First-principles data

compound & space group & method & remark & enthalpy of mixing ΔH_mix from the Cm end members Ca2Si2As3Br3 and Ca2Si2P3Br3 [meV per atom] \\
\hline
Ca2Si2As2PBr3 & Cm, No. 8 & TPSS & doubtful: it includes the strain energy of another functional's geometry & -1.879 \\